Relaxed structures from a DFT study of W on C's site at the Lomer edge dislocation in C (Fd-3m)

They can include metastable forms and reference structures, such as a clean host or a free molecule. Learned potentials proposed many of the starting structures, and made any amorphous part.

The defect in the dipole's cell (C559W, charge +1, net moment 1 μB), relaxed in r2SCAN:
560
Lattice="12.608 -12.6352 -1.2587 12.6073 12.6352 1.2585 0 0 10.0687" pbc="T T T"
C 12.619 -11.265 0.002
C 13.986 -10.378 0
C 11.484 -10.321 0.006
C 12.91 -7.663 0
C 15.443 -7.694 0.001
C 7.975 -7.565 0
C 10.437 -7.627 0
C 11.686 -6.756 0
C 14.188 -6.771 0
C 16.745 -6.798 0.002
C 6.722 -6.733 0
C 9.223 -6.738 0
C 5.482 -4.231 0
C 7.962 -4.231 0
C 10.394 -4.132 0
C 12.857 -4.07 0
C 15.399 -4.035 0
C 17.996 -4.043 0.018
C 20.663 -4.043 0.018
C 6.722 -3.434 0
C 4.312 -3.304 0
C 9.131 -3.304 0
C 11.55 -3.189 0
C 14.047 -3.145 0
C 16.623 -3.085 0.001
C 22.036 -3.085 0.002
C 5.923 -0.85 0
C 7.52 -0.85 0
C 0.997 -0.467 0
C 3.502 -0.545 0
C 9.941 -0.545 0
C 12.446 -0.467 0
C 14.96 -0.406 0.004
C 23.698 -0.406 0.004
C 17.464 -0.223 0.014
C 21.194 -0.223 0.014
C 19.33 -3.226 0.079
C 19.33 -2.067 1.22
C 17.691 -1.154 1.247
C 20.967 -1.154 1.247
C 12.477 -12.155 1.259
C 14.068 -9.484 1.259
C 11.568 -9.433 1.26
C 12.871 -8.558 1.26
C 15.411 -8.605 1.259
C 10.402 -8.497 1.259
C 6.722 -5.898 1.258
C 9.222 -5.892 1.258
C 11.684 -5.873 1.258
C 14.185 -5.863 1.259
C 16.741 -5.874 1.267
C 19.33 -5.875 1.264
C 5.469 -5.066 1.258
C 7.974 -5.065 1.258
C 10.433 -5.001 1.258
C 12.903 -4.966 1.259
C 15.438 -4.95 1.26
C 18.012 -4.947 1.272
C 6.722 -2.626 1.258
C 4.379 -2.439 1.258
C 9.065 -2.439 1.258
C 11.459 -2.296 1.258
C 13.961 -2.25 1.259
C 16.553 -2.181 1.258
C 22.106 -2.181 1.258
C 5.637 -1.676 1.258
C 7.806 -1.676 1.258
C 3.319 -1.433 1.258
C 10.124 -1.433 1.258
C 12.592 -1.356 1.259
C 15.112 -1.299 1.259
C 23.547 -1.299 1.259
C 5.169 1.186 1.258
C 8.274 1.185 1.258
C 2.539 1.311 1.259
C 10.904 1.311 1.259
C 13.433 1.37 1.26
C 15.892 1.462 1.267
C 22.767 1.462 1.267
C 18.24 1.684 1.26
C 20.418 1.683 1.26
C 6.721 2.067 1.259
C 3.976 2.181 1.259
C 9.467 2.181 1.259
C 12.065 2.257 1.259
C 14.567 2.314 1.264
C 16.975 2.448 1.26
C 21.683 2.448 1.26
C 19.329 2.63 1.259
C 5.424 4.89 1.26
C 8.019 4.89 1.26
C 10.608 4.941 1.259
C 13.141 4.972 1.259
C 15.614 5.008 1.259
C 18.076 5.07 1.259
C 6.722 5.824 1.261
C 9.306 5.837 1.261
C 11.863 5.864 1.259
C 14.365 5.88 1.259
C 16.828 5.897 1.259
C 15.657 8.503 1.258
C 10.652 8.6 1.259
C 13.194 8.565 1.259
C 14.501 9.446 1.258
C 12.004 9.49 1.259
C 12.615 -11.268 2.517
C 13.984 -10.379 2.517
C 11.479 -10.327 2.517
C 12.91 -7.662 2.517
C 15.443 -7.694 2.519
C 7.975 -7.565 2.517
C 10.436 -7.627 2.517
C 11.686 -6.756 2.517
C 14.188 -6.771 2.517
C 16.745 -6.794 2.52
C 6.722 -6.733 2.517
C 9.223 -6.738 2.517
C 5.482 -4.231 2.517
C 7.962 -4.231 2.517
C 10.396 -4.131 2.517
C 12.86 -4.069 2.517
C 15.404 -4.034 2.517
C 18.008 -3.979 2.513
C 20.652 -3.979 2.513
C 6.722 -3.433 2.517
C 4.311 -3.304 2.517
C 9.132 -3.304 2.517
C 11.553 -3.189 2.517
C 14.055 -3.146 2.517
C 16.638 -3.088 2.516
C 22.021 -3.088 2.516
C 19.33 -3.005 2.512
C 5.923 -0.85 2.517
C 7.52 -0.85 2.517
C 0.99 -0.469 2.517
C 3.499 -0.546 2.517
C 9.944 -0.546 2.517
C 12.453 -0.47 2.517
C 14.982 -0.417 2.518
C 23.676 -0.416 2.518
C 17.586 -0.301 2.517
C 21.073 -0.301 2.517
C 5 0.309 2.517
C 8.443 0.309 2.517
C 2.397 0.426 2.517
C 11.046 0.426 2.517
C 13.574 0.481 2.518
C 16.078 0.563 2.52
C 22.58 0.563 2.52
C 18.524 0.849 2.514
C 20.134 0.849 2.514
C 6.722 2.99 2.518
C 4.041 3.084 2.518
C 9.402 3.084 2.518
C 11.983 3.151 2.518
C 14.483 3.202 2.519
C 16.914 3.311 2.518
C 21.744 3.311 2.518
C 19.329 3.437 2.518
C 5.408 3.961 2.518
C 8.035 3.961 2.518
C 10.64 4.03 2.518
C 13.18 4.077 2.518
C 15.649 4.139 2.518
C 18.088 4.235 2.518
C 20.571 4.235 2.518
C 16.829 6.743 2.517
C 9.311 6.761 2.525
C 11.866 6.772 2.517
C 14.367 6.762 2.517
C 15.618 7.634 2.517
C 8.039 7.689 2.531
C 10.613 7.685 2.519
C 13.148 7.669 2.517
C 14.592 10.339 2.517
C 12.089 10.385 2.518
C 13.459 11.279 2.517
C 12.477 -12.155 3.774
C 14.067 -9.484 3.775
C 11.568 -9.433 3.773
C 12.871 -8.558 3.774
C 15.41 -8.606 3.775
C 10.402 -8.497 3.774
C 6.722 -5.898 3.775
C 9.222 -5.892 3.775
C 11.684 -5.873 3.775
C 14.187 -5.862 3.775
C 16.747 -5.859 3.775
C 19.33 -5.854 3.775
C 5.469 -5.066 3.775
C 7.974 -5.065 3.775
C 10.433 -5.001 3.775
C 12.904 -4.966 3.775
C 15.44 -4.947 3.775
C 18.032 -4.909 3.775
C 6.722 -2.626 3.775
C 4.378 -2.439 3.775
C 9.066 -2.439 3.775
C 11.462 -2.297 3.775
C 13.969 -2.251 3.775
C 16.573 -2.183 3.775
C 22.086 -2.183 3.775
C 19.33 -2.066 3.775
C 5.637 -1.676 3.775
C 7.806 -1.676 3.775
C 3.318 -1.434 3.775
C 10.126 -1.433 3.775
C 12.596 -1.357 3.775
C 15.126 -1.303 3.775
C 23.532 -1.303 3.775
C 17.758 -1.184 3.775
C 20.901 -1.184 3.775
C 5.169 1.185 3.775
C 8.275 1.185 3.775
C 2.538 1.31 3.775
C 10.906 1.31 3.775
C 13.437 1.367 3.775
C 15.908 1.446 3.775
C 22.75 1.446 3.775
C 18.241 1.676 3.775
C 20.418 1.676 3.775
C 6.721 2.067 3.776
C 3.976 2.181 3.776
C 9.467 2.181 3.776
C 12.067 2.256 3.775
C 14.572 2.309 3.775
C 16.979 2.443 3.775
C 21.679 2.443 3.775
C 19.329 2.625 3.775
C 5.424 4.894 3.778
C 8.019 4.894 3.778
C 10.609 4.941 3.778
C 13.141 4.973 3.775
C 15.615 5.008 3.775
C 18.076 5.07 3.775
C 6.721 5.833 3.779
C 9.306 5.841 3.779
C 11.863 5.865 3.776
C 14.365 5.88 3.775
C 16.828 5.897 3.775
C 15.655 8.504 3.775
C 10.647 8.601 3.775
C 13.191 8.566 3.776
C 14.498 9.446 3.775
C 11.996 9.489 3.776
C 12.619 -11.265 5.032
C 13.985 -10.379 5.033
C 11.484 -10.321 5.028
C 12.91 -7.663 5.033
C 15.442 -7.694 5.031
C 7.975 -7.565 5.033
C 10.437 -7.627 5.033
C 11.686 -6.756 5.033
C 14.188 -6.771 5.033
C 16.745 -6.794 5.03
C 6.722 -6.733 5.033
C 9.223 -6.738 5.033
C 5.482 -4.231 5.034
C 7.962 -4.231 5.034
C 10.396 -4.132 5.034
C 12.86 -4.069 5.033
C 15.404 -4.034 5.033
C 18.007 -3.979 5.037
C 20.652 -3.979 5.037
C 6.722 -3.433 5.034
C 4.311 -3.304 5.034
C 9.132 -3.304 5.034
C 11.553 -3.189 5.033
C 14.055 -3.146 5.033
C 16.638 -3.088 5.034
C 22.021 -3.088 5.034
C 19.33 -3.005 5.038
C 5.923 -0.85 5.034
C 7.52 -0.85 5.034
C 0.99 -0.47 5.033
C 3.499 -0.546 5.034
C 9.944 -0.546 5.034
C 12.453 -0.47 5.033
C 14.982 -0.417 5.032
C 23.676 -0.417 5.032
C 17.586 -0.301 5.033
C 21.073 -0.301 5.033
C 5 0.309 5.034
C 8.443 0.309 5.034
C 2.397 0.426 5.034
C 11.046 0.426 5.033
C 13.574 0.481 5.033
C 16.078 0.563 5.031
C 22.58 0.563 5.031
C 18.524 0.849 5.036
C 20.134 0.849 5.036
C 6.722 2.99 5.034
C 4.041 3.084 5.034
C 9.402 3.084 5.034
C 11.984 3.151 5.033
C 14.483 3.202 5.031
C 16.914 3.311 5.032
C 21.744 3.311 5.032
C 19.329 3.437 5.032
C 5.408 3.962 5.034
C 8.035 3.962 5.034
C 10.641 4.029 5.034
C 13.18 4.077 5.032
C 15.649 4.139 5.033
C 18.088 4.235 5.033
C 20.571 4.235 5.033
C 16.829 6.743 5.034
C 9.304 6.776 5.034
C 11.864 6.773 5.034
C 14.367 6.762 5.034
C 15.618 7.634 5.034
C 8.02 7.726 5.034
C 10.611 7.688 5.034
C 13.147 7.669 5.034
C 14.589 10.339 5.034
C 12.081 10.384 5.034
C 13.454 11.278 5.034
C 12.484 -12.153 6.291
C 14.068 -9.484 6.291
C 11.568 -9.432 6.291
C 12.871 -8.558 6.291
C 15.411 -8.605 6.291
C 10.404 -8.495 6.291
C 6.722 -5.899 6.292
C 9.222 -5.892 6.292
C 11.684 -5.874 6.292
C 14.185 -5.863 6.291
C 16.74 -5.874 6.283
C 19.33 -5.875 6.286
C 5.469 -5.066 6.292
C 7.974 -5.066 6.292
C 10.433 -5.001 6.292
C 12.903 -4.966 6.292
C 15.438 -4.95 6.29
C 18.011 -4.947 6.278
C 6.722 -2.626 6.292
C 4.379 -2.439 6.292
C 9.065 -2.439 6.292
C 11.459 -2.296 6.292
C 13.961 -2.25 6.291
C 16.553 -2.181 6.292
C 22.106 -2.181 6.292
C 19.33 -2.068 6.33
C 5.637 -1.676 6.292
C 7.806 -1.676 6.292
C 3.319 -1.433 6.292
C 10.124 -1.433 6.292
C 12.592 -1.356 6.292
C 15.111 -1.299 6.291
C 23.547 -1.299 6.291
C 17.691 -1.154 6.304
C 20.967 -1.154 6.304
C 5.169 1.185 6.292
C 8.274 1.185 6.292
C 2.539 1.311 6.292
C 10.905 1.311 6.292
C 13.433 1.37 6.29
C 15.892 1.462 6.283
C 22.766 1.462 6.283
C 18.24 1.684 6.291
C 20.418 1.683 6.291
C 6.721 2.067 6.292
C 3.976 2.181 6.292
C 9.467 2.181 6.292
C 12.066 2.257 6.291
C 14.568 2.314 6.286
C 16.975 2.448 6.29
C 21.683 2.448 6.29
C 19.329 2.63 6.292
C 5.424 4.894 6.29
C 8.019 4.894 6.29
C 10.609 4.941 6.29
C 13.141 4.972 6.291
C 15.614 5.008 6.291
C 18.076 5.07 6.291
C 6.722 5.832 6.289
C 9.306 5.841 6.288
C 11.863 5.864 6.291
C 14.365 5.88 6.292
C 16.828 5.897 6.292
C 15.655 8.504 6.292
C 10.647 8.601 6.292
C 13.191 8.566 6.292
C 14.498 9.446 6.292
C 11.996 9.489 6.292
C 15.443 -7.695 7.55
C 16.745 -6.798 7.548
C 17.996 -4.044 7.532
C 20.663 -4.044 7.532
C 19.33 -3.229 7.469
C 16.623 -3.085 7.549
C 22.036 -3.085 7.549
C 12.446 -0.468 7.55
C 14.96 -0.406 7.546
C 23.698 -0.406 7.546
C 17.464 -0.223 7.536
C 21.194 -0.223 7.536
C 13.567 0.482 7.549
C 16.05 0.591 7.532
C 22.609 0.591 7.532
C 6.722 2.99 7.55
C 14.483 3.203 7.549
C 16.912 3.314 7.55
C 21.746 3.314 7.549
C 19.329 3.44 7.55
C 5.408 3.961 7.549
C 8.035 3.961 7.549
C 10.64 4.03 7.55
C 13.18 4.077 7.55
C 15.647 4.14 7.55
C 9.311 6.761 7.542
C 8.04 7.688 7.537
C 10.614 7.685 7.549
C 12.089 10.385 7.55
C 12.62 -11.265 7.551
C 13.986 -10.378 7.551
C 11.484 -10.321 7.551
C 12.91 -7.663 7.551
C 7.976 -7.565 7.551
C 10.437 -7.627 7.551
C 11.686 -6.755 7.551
C 14.188 -6.771 7.55
C 6.722 -6.732 7.551
C 9.223 -6.738 7.551
C 5.482 -4.231 7.551
C 7.962 -4.231 7.551
C 10.394 -4.132 7.551
C 12.857 -4.07 7.55
C 15.399 -4.036 7.55
C 6.722 -3.434 7.551
C 4.312 -3.304 7.551
C 9.131 -3.304 7.551
C 11.55 -3.189 7.551
C 14.047 -3.145 7.55
C 5.923 -0.85 7.551
C 7.52 -0.85 7.551
C 0.997 -0.467 7.55
C 3.502 -0.546 7.551
C 9.941 -0.545 7.551
C 5.001 0.309 7.551
C 8.442 0.309 7.551
C 2.4 0.426 7.551
C 11.044 0.426 7.55
C 18.498 0.862 7.553
C 20.16 0.862 7.553
C 4.042 3.084 7.55
C 9.402 3.084 7.55
C 11.983 3.151 7.55
C 18.087 4.237 7.55
C 20.571 4.237 7.55
C 16.829 6.743 7.55
C 11.866 6.772 7.55
C 14.367 6.762 7.55
C 15.618 7.634 7.551
C 13.148 7.669 7.55
C 14.592 10.339 7.55
C 13.459 11.279 7.55
C 12.484 -12.153 8.811
C 14.068 -9.484 8.81
C 11.569 -9.432 8.811
C 12.871 -8.558 8.81
C 15.411 -8.606 8.81
C 10.404 -8.495 8.81
C 6.722 -5.899 8.81
C 9.222 -5.892 8.81
C 11.684 -5.874 8.81
C 14.186 -5.863 8.809
C 16.743 -5.875 8.809
C 19.33 -5.883 8.809
C 5.469 -5.066 8.81
C 7.974 -5.066 8.81
C 10.433 -5.001 8.81
C 12.903 -4.966 8.81
C 18.021 -4.954 8.809
C 15.439 -4.949 8.809
C 6.722 -2.626 8.81
C 4.38 -2.439 8.81
C 9.063 -2.439 8.809
C 11.454 -2.296 8.809
C 13.942 -2.248 8.809
C 16.497 -2.164 8.809
C 22.162 -2.164 8.809
W 19.33 -1.832 8.806
C 5.638 -1.676 8.81
C 7.806 -1.676 8.81
C 3.322 -1.433 8.81
C 10.121 -1.433 8.809
C 12.583 -1.356 8.809
C 15.082 -1.299 8.809
C 23.577 -1.299 8.809
C 17.499 -1.024 8.81
C 21.16 -1.024 8.81
C 5.17 1.186 8.809
C 8.274 1.185 8.809
C 2.54 1.311 8.809
C 10.904 1.311 8.809
C 13.431 1.371 8.809
C 15.891 1.465 8.81
C 22.768 1.465 8.809
C 18.238 1.69 8.81
C 20.42 1.69 8.81
C 6.721 2.067 8.809
C 3.976 2.181 8.809
C 9.467 2.181 8.809
C 12.065 2.257 8.809
C 14.567 2.314 8.81
C 16.972 2.452 8.81
C 21.686 2.452 8.809
C 19.329 2.635 8.809
C 5.424 4.89 8.808
C 8.019 4.89 8.808
C 10.608 4.94 8.808
C 13.141 4.972 8.809
C 15.614 5.008 8.809
C 18.075 5.071 8.809
C 6.722 5.824 8.807
C 9.306 5.837 8.807
C 11.863 5.864 8.809
C 14.365 5.88 8.809
C 16.828 5.897 8.809
C 15.657 8.503 8.809
C 10.652 8.6 8.809
C 13.194 8.565 8.809
C 14.501 9.446 8.809
C 12.004 9.49 8.809
C 5.001 0.309 10.068
C 8.442 0.309 10.068
C 2.4 0.427 10.069
C 11.043 0.427 10.069
C 13.567 0.483 10.07
C 16.05 0.59 10.087
C 22.609 0.591 10.087
C 18.498 0.862 10.066
C 20.16 0.862 10.066
C 6.722 2.989 10.068
C 4.042 3.084 10.068
C 9.402 3.084 10.068
C 11.983 3.151 10.069
C 14.483 3.203 10.07
C 16.912 3.314 10.069
C 21.746 3.314 10.069
C 19.329 3.44 10.069
C 5.408 3.96 10.068
C 8.035 3.96 10.068
C 10.64 4.03 10.068
C 13.18 4.077 10.069
C 15.647 4.14 10.069
C 18.087 4.237 10.069
C 20.571 4.237 10.069
C 16.829 6.743 10.068
C 9.308 6.76 10.068
C 11.865 6.772 10.068
C 14.367 6.762 10.068
C 15.618 7.634 10.068
C 8.031 7.681 10.068
C 10.612 7.686 10.068
C 13.148 7.669 10.068
C 14.597 10.339 10.068
C 12.108 10.388 10.068
C 13.467 11.279 10.068
